Calculated properties

With DFT-r2SCAN, we obtain for the Alᵢ defect in alpha-alumina (net spin 1 μB at charge 0 and 0 μB at charge -1, in a metastable form at charge -1) (remark: from an extrapolated curve; such values missed their lab check) a Franck–Condon energy E_FC in final charge state -1, from the ground-state geometry of initial charge state 0 of 1.38 eV and a HR factor, q = -1, starting at the q = 0 geometry of 25.
With DFT-r2SCAN, we obtain for N on O's site in HfO2 in Pca21 (on the O site with 3 Hf neighbours at a mean 2.10 Å, net spin 1 μB at charge +2 and 0 μB at charge +1, in a metastable form at charge +1) (remark: such values missed their lab check) a Franck–Condon energy E_FC in final charge state +2, from the ground-state geometry of initial charge state +1 of 1.15 eV, a HR factor, q = +2, starting at the q = +1 geometry of 29, an effective mode energy in charge state +2, one-dimensional +2/+1 configuration coordinate of 33 meV, a Franck–Condon energy E_FC in final charge state +1, from the ground-state geometry of initial charge state +2 of 1.17 eV, a HR factor, q = +1, starting at the q = +2 geometry of 33 and an effective mode energy in charge state +1, one-dimensional +2/+1 configuration coordinate of 30 meV.